DFT results

At the DFT-r2SCAN level, CaGeN2 (I-42d) shows a calculated density of 4.45 g/cm^3, a decomposition energy ΔEd (compound minus competing phases) of 7 meV per atom and an E_coh per atom of 4.68 eV per atom.
At the DFT-r2SCAN level, ordered YInTe1.5Se0.5 (R3m, no. 160) shows a calculated density of 5.52 g/cm^3, a decomposition energy ΔEd (compound minus competing phases) of 47 meV per atom and an E_coh per atom of 4.04 eV per atom.
At the r²SCAN+rVV10 level, ordered Hf0.25Zr0.5Ti0.25O2 (P21, no. 4) shows a calculated density of 6.66 g/cm^3, a decomposition energy ΔEd (compound minus competing phases) of 34 meV per atom and an E_coh per atom of 7.54 eV per atom.
At the DFT-PBEsol level, Ru4Pd2Ag7Zn2Ge2Si (P4/mmm) shows a calculated density of 10.55 g/cm^3, a decomposition energy ΔEd (compound minus competing phases) of 55 meV per atom and an electronic DOS g(EF) of 0.35 per eV per atom.
At the r²SCAN+rVV10 level, InGeSe (R-3m) shows a calculated density of 5.41 g/cm^3, a decomposition energy ΔEd (compound minus competing phases) of 6 meV per atom and an E_coh per atom of 3.57 eV per atom.
Experiment gives Mg2SiO4 (Pnma) a density of 3.217 g/cm³ (olivine). According to r²SCAN+rVV10, forsterite (Mg2SiO4) has a calculated density of 3.27 g/cm^3, a decomposition energy ΔEd (compound minus competing phases) of -23 meV per atom and an E_coh per atom of 5.95 eV per atom.
According to r²SCAN+rVV10, NH3OF4 (P1, no. 1) has a calculated density of 1.88 g/cm^3, a decomposition energy ΔEd (compound minus competing phases) of -10 meV per atom and an E_coh per atom of 3.32 eV per atom.
According to r²SCAN+rVV10, CrCuS2 (R-3m, no. 166) has a calculated density of 4.10 g/cm^3, a decomposition energy ΔEd (compound minus competing phases) of 66 meV per atom and an E_coh per atom of 4.23 eV per atom.
According to DFT-r2SCAN, Rb2Zn3Sn2Sb6 (I-43m) has a calculated density of 5.62 g/cm^3, a decomposition energy ΔEd (compound minus competing phases) of 22 meV per atom and an E_coh per atom of 2.38 eV per atom.
At the revTPSS level, GaAl4 (R-3m) shows a calculated density of 3.63 g/cm^3 and an electronic DOS g(EF) of 0.43 per eV per atom.
According to DFT-r2SCAN, Pt3IrS8 (P2/m) has a calculated density of 7.43 g/cm^3, a decomposition energy ΔEd (compound minus competing phases) of 22 meV per atom and an E_coh per atom of 4.43 eV per atom.
According to DFT-PBEsol, NaCaHgAlS4 (Pc) has a calculated density of 3.97 g/cm^3 and a decomposition energy ΔEd (compound minus competing phases) of 82 meV per atom.
At the DFT-r2SCAN level, SrGaP (Pnma) shows a calculated density of 4.07 g/cm^3, a decomposition energy ΔEd (compound minus competing phases) of 281 meV per atom and an E_coh per atom of 3.35 eV per atom.
At the r²SCAN+rVV10 level, K3O2Br (P4/mmm, no. 123) shows a calculated density of 2.46 g/cm^3, a decomposition energy ΔEd (compound minus competing phases) of 50 meV per atom and an E_coh per atom of 3.09 eV per atom.
According to DFT-PBEsol, Nb2Ta4Ba5CsO18 (Pmmm, no. 47) has a calculated density of 8.25 g/cm^3, a decomposition energy ΔEd (compound minus competing phases) of 13 meV per atom and an electronic DOS g(EF) of 0.21 per eV per atom.
At the r²SCAN+U+rVV10 level, VTaO5 (P21/c, no. 14) shows a calculated density of 4.67 g/cm^3 and a decomposition energy ΔEd (compound minus competing phases) of -12 meV per atom.
When LaNbO4 (monoclinic, C2/c) is measured, the density is 5.906 g/cm³ (powder, X-ray density, XRD unit cell). According to DFT-r2SCAN, LaNbO4 (P2/c) has a calculated density of 5.94 g/cm^3, a decomposition energy ΔEd (compound minus competing phases) of 7 meV per atom and an E_coh per atom of 7.04 eV per atom.
At the DFT-r2SCAN level, TcTi3Zr5 (R3, no. 146) shows a calculated density of 6.39 g/cm^3, a decomposition energy ΔEd (compound minus competing phases) of 75 meV per atom, an E_coh per atom of 5.49 eV per atom and an electronic DOS g(EF) of 1.18 per eV per atom.
At the r²SCAN+rVV10 level, HgAg2SiTeS3 (Cm, no. 8) shows a calculated density of 5.84 g/cm^3, a decomposition energy ΔEd (compound minus competing phases) of 68 meV per atom and an E_coh per atom of 3.27 eV per atom.
Experiment gives Al2Si2O7 (metakaolinite) a density of 2.6 g/cm³ (298 K). At the DFT-r2SCAN level, Al2Si2O7 (P-1, no. 2) shows a calculated density of 3.22 g/cm^3, a decomposition energy ΔEd (compound minus competing phases) of 36 meV per atom and an E_coh per atom of 6.43 eV per atom.
According to DFT-r2SCAN, L12 FeNi3 (Pm-3m) has a calculated density of 8.87 g/cm^3, a decomposition energy ΔEd (compound minus competing phases) of -29 meV per atom, an E_coh per atom of 4.79 eV per atom and an electronic DOS g(EF) of 0.61 per eV per atom.
According to r²SCAN+rVV10, InYSe2 (R-3m, no. 166) has a calculated density of 5.36 g/cm^3, a decomposition energy ΔEd (compound minus competing phases) of 33 meV per atom and an E_coh per atom of 4.60 eV per atom.
According to DFT-r2SCAN, Si29C31 (Cm, no. 8) has a calculated density of 3.23 g/cm^3, a decomposition energy ΔEd (compound minus competing phases) of 53 meV per atom and an E_coh per atom of 6.43 eV per atom.
At the DFT-r2SCAN level, Ru4ThSb12 (Im-3, no. 204) shows a calculated density of 8.61 g/cm^3, a decomposition energy ΔEd (compound minus competing phases) of -11 meV per atom and an E_coh per atom of 4.00 eV per atom.
According to DFT-r2SCAN, MgCa4Sr5Te10 (R-3m, no. 166) has a calculated density of 4.58 g/cm^3, a decomposition energy ΔEd (compound minus competing phases) of 26 meV per atom and an E_coh per atom of 3.96 eV per atom.
At the r²SCANh level, Ti7SiO16 (R-3, no. 148) shows a calculated density of 4.67 g/cm^3 and a decomposition energy ΔEd (compound minus competing phases) of 276 meV per atom.
At the r²SCAN+rVV10 level, CaGeSI (P-3m1, no. 164) shows a calculated density of 3.82 g/cm^3, a decomposition energy ΔEd (compound minus competing phases) of 35 meV per atom, an E_coh per atom of 4.07 eV per atom and an electronic DOS g(EF) of 0.01 per eV per atom.
At the DFT-r2SCAN level, Cs3Ag (P63/mcm) shows a calculated density of 2.41 g/cm^3, a decomposition energy ΔEd (compound minus competing phases) of 69 meV per atom, an E_coh per atom of 1.16 eV per atom and an electronic DOS g(EF) of 0.88 per eV per atom.
According to r²SCAN+U+rVV10, Ni3CuO4 (I4/mcm, no. 140) has a calculated density of 6.88 g/cm^3 and a decomposition energy ΔEd (compound minus competing phases) of 26 meV per atom.
Experiment gives WC (hexagonal, P-6m2) a density of 15.5 g/cm³ and a cohesive energy of 8.31 eV per atom (atomization energy from thermochemical data at 298 K). At the DFT-r2SCAN level, cubic WC shows a calculated density of 15.66 g/cm^3, a decomposition energy ΔEd (compound minus competing phases) of 496 meV per atom, an E_coh per atom of 7.48 eV per atom and an electronic DOS g(EF) of 0.50 per eV per atom.
According to DFT-r2SCAN, ordered Sc3Os3Ge1.5Si0.5B (P-6, no. 174) has a calculated density of 10.53 g/cm^3, a decomposition energy ΔEd (compound minus competing phases) of 27 meV per atom, an E_coh per atom of 6.38 eV per atom and an electronic DOS g(EF) of 0.29 per eV per atom.
At the DFT-r2SCAN level, Y2TeS2 (P-3m1, no. 164) shows a calculated density of 4.61 g/cm^3, a decomposition energy ΔEd (compound minus competing phases) of 23 meV per atom and an E_coh per atom of 5.43 eV per atom.